Simulation summary

According to DFT (PBEsol), ZrSiC2 (R3m) has a ΔE_f of 0.36 eV per atom.
At the DFT (PBEsol) level, trigonal In3N2P (P3m1) shows a ΔE_f of 0.08 eV per atom.
At the DFT (PBE) level, cubic Ti3AlB (Pm-3m) shows a ΔE_f of -0.40 eV per atom.
At the PET-OMAD-S (machine-learned potential) level, cubic SrLa3 (Pm-3m) shows a ΔE_f of 0.15 eV per atom.
At the LAK level, tetragonal lead diselenide (PbSe2) (P42/mnm) (remark: doubtful: it includes the strain energy of another functional's geometry) shows a ΔE_f of 0.10 eV per atom.
According to PET-OMAD-S+D3(BJ) (machine-learned potential), tetragonal NaZnAs (P4/nmm) has a ΔE_f of -0.40 eV per atom.
At the DFT (PBE) level, tetragonal TiHfCN (P4/mmm) shows a ΔE_f of -1.43 eV per atom.
At the LAK level, TiGa3 (P4/mmm) (remark: doubtful: it includes the strain energy of another functional's geometry) shows a ΔE_f of -0.07 eV per atom.